crystal  symmetry  system  functional  remark  result
TiTaNbC<sub>3</sub>  P-3m1  -  PET-OMat-S (machine-learned potential)  without LO-TO splitting  top optical phonon 681 cm-1
IrAg<sub>2</sub>Cu<sub>3</sub>  P2/m  -  SevenNet-l3i5 (machine-learned potential)  -  lowest optical phonon at the zone centre (negative if imaginary) 41.94 cm⁻¹
Cd<sub>2</sub>Zn<sub>2</sub>SeTe<sub>3</sub>  Cm  -  AM05  -  energy of formation -0.35 eV/atom
HfSi<sub>2</sub>C<sub>3</sub>  P3m1  -  r2SCAN meta-GGA  doubtful  mean electron mass 0.70 m_e
InSiTe<sub>2</sub>S  C2  -  r2SCAN+D3(BJ)  -  mean electron mass 0.37 m_e
Ba<sub>2</sub>PbSnSe<sub>3</sub>S  Pm  [001] axis strained uniaxially by -1%  DFT (PBEsol)  -  theoretical smallest direct gap 1.200 eV
Zn<sub>4</sub>Sn<sub>3</sub>GeN<sub>8</sub>  P1  -  PET-MAD-S 1.6 (machine-learned potential)  -  volume 12.9 Å³/atom
LuCoF<sub>6</sub>  R-3  -  r2SCAN meta-GGA  doubtful: the run may have ended in a false, metastable or unconverged electronic or spin state  lowest optical phonon at the zone centre (negative if imaginary) -539.8 cm⁻¹